HSE06 predicts that ordered Rb₀.₅Na₃.₅CoO₃ (space group C2/m) has a calculated min. direct gap of 2.66 eV.